DFT results

CdMn3Te4 in P-3m1, spins ferromagnetic
functional: r2SCAN
magnetic moment: 1.82 μB per atom

MnSe in P63/mmc, at 16 GPa
functional: r2SCAN
remark: not the ground state; doubtful: it relaxed to a cell whose proportions differ from the given one's by over 8%
magnetic moment: 2.26 μB per atom